Simulation summary

When the gas-phase protolysis Co(CH2CHCH2)(CO)3 + HCl → CoCl(CO)3 + CH3CHCH2 is calculated with PBE0-D3(BJ)//ωB97X-D3(BJ) (remark: the same calculation in ωB97M-V missed its lab check on transition metals' reaction enthalpies), the ΔrH(298 K) is -63.5 kJ mol⁻¹.

We ran ωB97M(2)//PBE0-D3(BJ) on the gas-phase reaction TeF2 + H2O → TeF(OH) + HF (remark: not checked against measurements) and found that its ΔH_rxn at 298 K is 2.8 kJ mol⁻¹.